First-principles data

Ca3MgSe4 in Pm-3m, No. 221
functional: PBEsol
formation energy: -1.81 eV/atom